Simulation summary

GeV4S8 [F-43m], (100) surface, ending in 2 S over 2 S and 2 V, from the bulk band edges
functional: DFT (r2SCAN)
E_vac − E_CBM: 5.2 eV

CdCuF₄ [I4/mcm], (112) surface, top layer F, then 2 F, from the bulk band edges
functional: DFT (r2SCAN)
E_vac − E_CBM: 5.3 eV

columbite-type zinc metavanadate, (010) surface, top layer 2 O, then 4 O, from the bulk band edges
functional: DFT (r2SCAN)
E_vac − E_CBM: 6.2 eV

scheelite-type KTcO4 [I41/a], (001) surface, ending in 2 O over KTc, from the bulk band edges
functional: hybrid DFT (HSE06)
E_vac − E_CBM: 4.0 eV